DFT results

## Sb, (11-20) film, about 11 Å thick, with Sn for the outermost Sb
DFT (PBEsol) results
density of states within about 0.2 eV of the Fermi energy: 0.579 states/eV per atom

## orthorhombic nickel niobium sulfide (NiNb2S5) (space group Cmcm, no. 63), sheet, 1 layer
PBE+D3(BJ) results
mean nearest-neighbour distance: 2.338 Å
vertical distance between the top and bottom atoms: 4.067 Å
lattice parameter a: 3.358 Å
length of lattice vector b: 15.03 Å

## B4 MgSe(11-20) slab, 4.2 Å film
revTPSS results
electron affinity (EA): 3.0 eV

## cubic ordered Si0.875Ge0.125 (space group P-43m, no. 215), As atom occupying a Ge lattice site (AsGe), 1 in 4
DFT (PBE) results
remark: doubtful
net μ_spin per cell: 0.406 Bohr magnetons
largest atomic spin magnetic moment: 0.026 Bohr magnetons

## L10 PtFe(110) slab, 3.8 Å film
SevenNet-0 (machine-learned potential) results
surface energy σ: 1.5 J m⁻²

## trigonal CdBrI (space group P3m1, no. 156), sheet, 1 layer
r2SCAN+rVV10 results
remark: doubtful
ionization energy: 6.8 eV

## hexagonal niobium carbide (NbC) (space group P63/mmc, no. 194), (10-10) face, 6.4 Å film
DFT (LDA) results
remark: doubtful: it includes the strain energy of another functional's geometry
surface energy σ: 2.4 J m⁻²
measured: NbC (Fm-3m): mean surface energy = 2.35 J/m²

## HfTiN2 (space group C2/m), (010) surface, 4.6 Å film
DFT (PBEsol) results
surface energy σ: 3.1 J m⁻²

## orthorhombic nickel gallium arsenide (Ni2GaAs) (space group Pmn21, no. 31), (100) face, 6.9 Å film
DFT (PBEsol) results
surface energy σ: 1.5 J m⁻²

## tetragonal ordered Si0.25Ge0.75 (space group P-4m2, no. 115), As atom occupying a Si lattice site (AsSi), 1 in 8
DFT (PBEsol) results
lattice parameter a: 3.982 Å
unit-cell edge length c: 5.621 Å
⟨d⟩ from the doped site to its 4 NNs: 2.506 Å
atomic volume change ΔΩ/Ω0: 1.255 %

## Bi, (0001) film, about 8 Å thick, with In for the outermost Bi
PBE+SOC results
density of states within about 0.2 eV of the Fermi energy: 0.933 states/eV per atom

## orthorhombic yttrium scandium nitride (YSc2N3) (space group Immm, no. 71), (001) face, 14.7 Å film
DFT (PBE) results
remark: doubtful: it includes the strain energy of another functional's geometry
surface energy σ: 2.9 J m⁻²

## BN, sheet
hybrid DFT (HSE06) results
calculated band gap: 5.6 eV

## InGaN2 (space group Pmn21), (100) surface, 6.7 Å film
HSE06@PBE results
ionization energy: 6.3 eV

## hexagonal intermetallic IrCuAl2 (space group P63mc, no. 186)
DFT (PBEsol) results
ΔEf: -0.5 eV/atom

## monoclinic ordered W0.5Mo0.5Se2 (space group Cm, no. 8), sheet, 1 layer
optB88-vdW results
electron affinity (EA): 3.9 eV

## trigonal Sn3CGe2(11-20) slab (space group P3m1, no. 156), 4.1 Å film
DFT (PBE) results
remark: doubtful: it includes the strain energy of another functional's geometry
surface energy σ: 0.4 J m⁻²

## CsCl-type CoSi (space group Pm-3m), Ru substituting for Co, 1 in 16
DFT (PBEsol) results
largest atomic spin magnetic moment: 0.700 Bohr magnetons

## trigonal GeSi3C3Sn (space group P3m1, no. 156), neutral antisite C on the Si sublattice (CSi) (site 1 of 3), 32-atom cell
DFT (PBEsol) results
mean outward displacement of first-shell atoms from the defect site: -0.117 Å
largest displacement magnitude among host-lattice atoms: 0.985 Å

## orthorhombic ordered SnS0.5Se0.5 (space group Amm2, no. 38), sheet, 4 layers
DFT (LDA) results
remark: doubtful
me*: 0.06 m_e

## hcp Rh (space group P63/mmc), (0001) surface, 11.0 Å film
DFT (PBE) results
mean nearest-neighbour distance: 2.673 Å
height difference between the highest and lowest nuclei in the film: 8.690 Å
minimum nearest-neighbour distance: 2.667 Å

## rhombohedral InGaNSb(11-20) slab (space group R3m, no. 160), 3.9 Å film
DFT (PBEsol) results
ionization energy: 5.1 eV

## triclinic Ge6Se7S5 (space group P1, no. 1)
hybrid DFT (HSE06) results
calculated band gap: 2.7 eV

## W2MoS5Te (space group Cm), sheet, 2 layers
PET-OMAD-S+D3(BJ) (machine-learned potential) results
cleavage energy Ecl: 0.9 J m⁻²